ordered Cd0.75Zn0.25O in Cmmm by HSE06 + spin-orbit coupling => undoped Seebeck coefficient (600 K) -452 μV/K, undoped Seebeck coefficient (900 K) -287 μV/K
Ag2HgSiTeSe3 in Cm, mobile holes (h⁺) by r2SCAN + spin-orbit coupling (remark: The undoped crystal's own electrons and holes change the coefficient by 10 μV/K or more up to 10¹⁹ per cm³ at 600 K and up to 10²⁰ at 900 K, and the second set's often at heavier doping and lower temperature too. Those values, of which some even have their sign reversed, hang on the gap, and on giving electrons and holes the same relaxation time. r2SCAN usually makes a gap too narrow. HSE06 gives these bands a gap of 0.81 eV) => Seebeck coefficient at 300 K (doping 1e+18 per cm³) 576 μV/K, Seebeck coefficient at 300 K (doping 1e+19 per cm³) 382 μV/K, Seebeck coefficient at 300 K (doping 1e+20 per cm³) 201 μV/K, Seebeck coefficient at 300 K (doping 1e+21 per cm³) 50 μV/K
double perovskite barium indium niobate, temperature: 300 K by r²SCAN => cubic forces at classical thermal displacements percent of harmonic 15, four phonon percent of heat carrying phonons scattering 14, tunnelling percent of conductivity 7
ZnAu2O4 in I41/amd, temperature: 300 K by r²SCAN => cubic forces at classical thermal displacements percent of harmonic 15, four phonon percent of heat carrying phonons scattering 13, tunnelling percent of conductivity 5
KYb2F7 in Cmmm by r²SCAN => spontaneous polarisation 0.0 μC/cm²
BaCuP in P-6m2 by r²SCAN => energy of formation -0.89 eV/atom
Sr5Mn5O13 in P4/m by r2SCAN+U => isochoric specific heat at 298 K 0.504 J/(g K)
copper cadmium germanium sulfide in I-42m by HSE06 + spin-orbit coupling => undoped carriers of each sign (900 K) 2.1e+15 per cm³